Computed values

crystal & space group & theory & mean distance from Se to its nearest neighbour [Å] \\
\hline
triclinic Ba$_4$V$_2$Se$_5$S$_3$ & P1 & r2SCAN & 2.342 \\